* MgZn3Se4 (space group I-42m), carriers: holes: a thermal average over PBEsol's bands (fitted to HSE06's, with spin-orbit coupling) hole conductivity effective mass (HSE06 bands) 0.779 m0